Calculated properties

LAK predicts that W3Mo3Ge2 in No. 155 (periodic 1/1 multilayer) has a density of states within about 0.4 eV of the Fermi level of 0.460 states/eV per atom. BEEF-vdW gives MoCrGe2O4 in No. 166 (periodic 1/1 multilayer) a density of states within about 0.4 eV of the Fermi level of 0.299 states/eV per atom, a spin polarisation near the Fermi level of 14.53 % and a largest spin moment on one atom of 2.783 μB. DFT (PBEsol) predicts that EuCaMgPAs in Cmc21 has a density of states within about 0.4 eV of the Fermi level of 1.592 states/eV per atom, a spin polarisation near the Fermi level of 97.90 % and a largest spin moment on one atom of 6.582 μB. PBEsol+SOC gives Heusler Co2FeGe in No. 225 a density of states within about 0.4 eV of the Fermi level of 1.124 states/eV per atom, a largest spin moment on one atom of 2.796 μB and a largest orbital moment on one atom, in size of 0.071 μB. vdW-DF-C09 gives Ir2Ru3Cu3 in No. 187 (periodic 1/1 multilayer) a density of states within about 0.4 eV of the Fermi level of 1.218 states/eV per atom. hybrid DFT (HSE06) predicts that MnFeNi4Ga2 in P4/mmm has a density of states within about 0.4 eV of the Fermi level of 0.198 states/eV per atom, a spin polarisation near the Fermi level of 30.86 % and a largest spin moment on one atom of 3.912 μB. DFT (LDA) predicts that Hf2Sn2S2Se5Te in P3m1 (4 + 4 superlattice) has a density of states within about 0.4 eV of the Fermi level of 0.159 states/eV per atom. DFT (r2SCAN) predicts that Ag2Ca in No. 191 has a density of states within about 0.4 eV of the Fermi level of 0.382 states/eV per atom. SCAN predicts that omega-Ta in No. 191 has a density of states within about 0.4 eV of the Fermi level of 0.975 states/eV per atom. HSEsol predicts that Pt3Al3Ti2 in No. 166 (periodic 2/2 multilayer) (remark: doubtful: the average over energy may be far from the value at the Fermi level itself, and can even change the other way) has a density of states within about 0.4 eV of the Fermi level of 0.466 states/eV per atom. HLE17 predicts that Zn2Ni2SrBaSi2Ge2 in No. 21 (periodic 1/1 multilayer) has a density of states within about 0.4 eV of the Fermi level of 0.335 states/eV per atom. DFT (PBEsol) gives Ta4VWMn2 in P4/mmm (2 + 2 superlattice) a density of states within about 0.4 eV of the Fermi level of 0.745 states/eV per atom. WC predicts that Pt2Al in I4/mmm has a density of states within about 0.4 eV of the Fermi level of 0.351 states/eV per atom. rev-vdW-DF2 gives Zr2HfTiSi4 in Pm (1 + 1 superlattice) a density of states within about 0.4 eV of the Fermi level of 0.347 states/eV per atom. DFT (PBEsol) predicts that Zr2Ge in I4/mcm has a density of states within about 0.4 eV of the Fermi level of 0.580 states/eV per atom, a shear modulus (Hill average) of 90.03 GPa, a Young's modulus (Hill average) of 219.3 GPa, an elastic constant C11 of 230.4 GPa, an elastic constant C12 of 73.12 GPa and an elastic constant C13 of 79.27 GPa. SOGGA gives Sn2Sr6O in No. 164 (remark: doubtful: the average over energy may be far from the value at the Fermi level itself, and can even change the other way) a density of states within about 0.4 eV of the Fermi level of 0.345 states/eV per atom. DFT (PBEsol) predicts that KCs5As2 in No. 187 has a density of states within about 0.4 eV of the Fermi level of 0.436 states/eV per atom. DFT (r2SCAN) gives PbSnTi6 in No. 147 (periodic 3/3 multilayer) a density of states within about 0.4 eV of the Fermi level of 1.375 states/eV per atom. DFT (r2SCAN) predicts that ZrSe in No. 63 has a density of states within about 0.4 eV of the Fermi level of 0.378 states/eV per atom. WC predicts that CoRhW2 in No. 123 has a density of states within about 0.4 eV of the Fermi level of 0.719 states/eV per atom. SOGGA gives Co4Rh in No. 87 a density of states within about 0.4 eV of the Fermi level of 1.312 states/eV per atom, a spin polarisation near the Fermi level of -38.64 % and a largest spin moment on one atom of 1.717 μB. hybrid DFT (HSE06) gives Zr4Ag in I4/mmm a density of states within about 0.4 eV of the Fermi level of 0.813 states/eV per atom. DFT (r2SCAN) gives SnCrVC in No. 164 a density of states within about 0.4 eV of the Fermi level of 0.583 states/eV per atom, a spin polarisation near the Fermi level of 12.78 % and a largest spin moment on one atom of 2.793 μB. hybrid DFT (HSE06) predicts that Cu2SiGeAs2Te2 in No. 160 (periodic 2/2 multilayer) has a density of states within about 0.4 eV of the Fermi level of 0.174 states/eV per atom. DFT (PBEsol) gives Hf2ZrTiN2 in Pm (1 + 1 superlattice) a density of states within about 0.4 eV of the Fermi level of 0.747 states/eV per atom. DFT (r2SCAN) predicts that NbTi in No. 187 (periodic 1/1 multilayer) has a density of states within about 0.4 eV of the Fermi level of 1.289 states/eV per atom. DFT (r2SCAN) gives Cu2NiLa in No. 160 a density of states within about 0.4 eV of the Fermi level of 0.561 states/eV per atom. DFT (PBEsol) predicts that AuPt4Ru in No. 38 has a density of states within about 0.4 eV of the Fermi level of 1.362 states/eV per atom. vdW-DF-cx predicts that In2Cu2Mg4SrBa in No. 99 (periodic 2/2 multilayer) has a density of states within about 0.4 eV of the Fermi level of 0.652 states/eV per atom. DFT (r2SCAN) gives Hf2YC3 in No. 164 a density of states within about 0.4 eV of the Fermi level of 0.321 states/eV per atom. vdW-DF-cx predicts that SnIn2AgSr in No. 107 has a density of states within about 0.4 eV of the Fermi level of 0.263 states/eV per atom. DFT (LDA) predicts that VCoSiGe in Pmm2 (1 + 1 superlattice) has a density of states within about 0.4 eV of the Fermi level of 0.813 states/eV per atom.